{"compound": "P21/c monoclinic phase of Hf0.25Zr0.75O2 with La dopants at 6.25% of cation sites and charge-neutralizing O vacancies at 1.56% of sites", "system": "fully relaxed Zr23Hf7La2O63 supercell, one special quasi-random structure", "method": "r²SCAN+rVV10", "mean BEC of La [e]": 4.33, "mean BEC of Zr [e]": 5.25, "mean BEC of Hf [e]": 5.21, "mean BEC of O [e]": -2.63}